Computed values

| crystal | system | method | remark | core-level Hf 4f7/2 binding energy (from the vacuum level of the adsorbate-free surface, calibrated to one measured line) [eV] |
|---|---|---|---|---|
| clean monoclinic HfO2(-111) surface | surface Hf atom (bonded to 6 O and H; 0.8 Å below the adsorbate-free surface's top heavy atom; one of 2 alike) beside reacted trisilylamine (split into SiH3 (on O) and H6NSi2 (on Hf)), adsorbed at a surface density of 0.76 × 10¹⁴ per cm² | r²SCAN ΔSCF on r²SCAN+rVV10 geometries | its lab check passed, but had no case like this; its calibration, in a metal, may not carry over; other products may be lower; less sure for a transition metal in a compound | 21.42 |